amorphous InGaZnO4, Ga atom (bonded to 4 O; 3.15 Å from the defect) at an O vacancy (charge 0; the missing O was bonded to 2 Ga and 1 Zn; nearest metals Ga at 2.3 Å, Zn at 2.7 Å, Ga at 3.1 Å, Ga at 3.2 Å and Zn at 3.5 Å)
functional: r²SCAN
remark: not checked against measurements; a learned potential made the glass; includes a lasting rearrangement of the glass; with the core hole its sign may differ
ΔEB(Ga 1s, initial state) with respect to the pristine-film Ga average: -0.01 eV
initial-state contribution to the Ga 1s binding energy shift, referenced to the same atom with no defect present: 0.09 eV